DFT results

Calculations on ZnAgGaTe3 (Cm) with PET-MAD-S 1.6 (machine-learned potential) yield an E_form of -0.42 eV/atom. Calculations on the Re-Ga compound Re₃Ga (Fm-3m) (on the lattice of Mn3Ga) with LDA (remark: without LO-TO splitting) yield a highest optical phonon frequency at Γ of 329 1/cm.